| formula | space group | method | result |
|---|---|---|---|
| ZrNiAl3 | No. 62 | DFT (r2SCAN) | mean Bader basin volume (Zr) 16.9 Å³; mean Bader basin volume (Ni) 27.7 Å³; mean Bader basin volume (Al) 11.5 Å³ |
| calcite-type FeBO3 | R-3c | r²SCAN+U | electrons per atom (filled shells, Fe 3d) 5.6; band centre from the valence band top (filled shells, Fe 3d) -5.83 eV; electrons per atom (filled shells, B 2p) 1.0; band centre from the valence band top (filled shells, B 2p) -4.89 eV; electrons per atom (filled shells, O 2p) 5.0; band centre from the valence band top (filled shells, O 2p) -3.23 eV |
| CaAg6Sn6 | No. 71 | DFT (r2SCAN) | mean Bader basin volume (Ca) 15.5 Å³; mean Bader basin volume (Ag) 19.7 Å³; mean Bader basin volume (Sn) 25.9 Å³ |
| Na3CoIn3O8 | R-3m | r²SCAN+U | hole mass (in the ab plane) 1.7 m_e |
| Pu2MnH6 | No. 225 | DFT (r2SCAN) | volume 10.0 Å³/atom |
| K4ZnU3N8 | No. 166 | DFT (r2SCAN) | electron effective mass 2.50 m_e |
| Zr3CN2 | No. 164 | DFT (r2SCAN) | interband ε2 (0.5 eV) 9.8; interband ε2 (0.75 eV) 3.6; interband ε2 (1 eV) 1.9; interband ε2 (1.25 eV) 1.3; interband ε2 (1.5 eV) 0.95; interband ε2 (2 eV) 1.4 |
| Hf4Ga3 | No. 191 | DFT (r2SCAN) | mean Bader charge (Hf) 0.68 e; mean Bader charge (Ga) -0.91 e |